Calculated properties

[HSE06 hybrid DFT] Zn2Ag2Y in I4/mmm, no. 139: formation energy from the elements = -0.2 eV atom⁻¹
[HSE06 hybrid DFT] TlF in P4/nmm: theoretical band gap = 3.6 eV
[MACE-MPA-0 (machine-learned potential)] Mg2Cd2SSe3 in P3m1, no. 156 (remark: without LO-TO splitting): ω_max(Γ) = 335 cm-1
[vdW-DF2] AuNiMg2 in Fm-3m, no. 225: formation energy from the elements = -0.4 eV atom⁻¹
[HSE06+D3(BJ)] 1T-TaSe2 in P-3m1, +1% uniaxial strain along [1-100]: mean density of states in a window of roughly ±0.2 eV centred on EF = 0.383 states/eV per atom, average vF = 6.978 10⁵ m/s, strain energy = 1.011 meV per atom, uniaxial normal stress (compression negative) = 1.637 GPa
[rVV10] HfSnPt2Se8 in P2/m, -2.4% uniaxial strain along [100]: strain energy = 3.715 meV per atom, uniaxial normal stress (compression negative) = -2.007 GPa
[DFT (PBEsol)] AgLi3SrBa3As4 in Cm, no. 8: direction-averaged hole mass mh (harmonic mean) = 0.230 m0, GH = 30.58 GPa, aggregate Young's modulus Y (VRH) = 74.10 GPa, highest zone-center phonon frequency of the computed cell = 373.4 cm-1, mixing energy relative to Ba4Li3AgAs4 and Sr4Li3AgAs4 in the Imm2 structure = 4.208 meV per atom, Poisson's ratio νH in the Hill approximation = 0.212
[r2SCAN+D3(BJ)] InSiS3 in P-31m, no. 162: average volume per atom = 22 A^3/atom
[r2SCAN meta-GGA] ZnCrF6 in R-3: average volume per atom = 12 A^3/atom
[DFT (PBEsol)] AlMgBa in I4/mmm, no. 139, +2% strain along the [110] axis, no transverse cell relaxation: mean density of states in a window of roughly ±0.2 eV centred on EF = 0.707 states/eV per atom, strain energy = 1.975 meV per atom, uniaxial normal stress (compression negative) = 1.017 GPa
[r2SCAN meta-GGA] Zn4CsP3 in P4/mmm, no. 123, uniaxial strain ε = +2.4% along [001]: strain energy = 1.801 meV per atom, uniaxial normal stress (compression negative) = 1.298 GPa
[LC-ωPBE] Hf2TaNb5S12 in P1: theoretical band gap = 5.7 eV